DFT results

## amorphous ZnSnO3, reaction Sn-O + H2O → Sn-OH + H-O of one molecule with one Sn-O bond, at one 2.02 Å bond picked for a low transition state, with the attacked Sn bonded to 5 O, and the leaving O to 1 Zn and 2 Sn at angles of 117° and 141° to the bond, in the product
r2SCAN+rVV10 results
remark: a learned potential made the glass; other bonds change too
partial charge of the attacked tin from Bader analysis: 2.54 e
Bader charge on the leaving O atom: -1.30 e
partial charge (Bader) on the molecule's O: -1.33 e
Bader charge on the transferred H atom: 0.62 e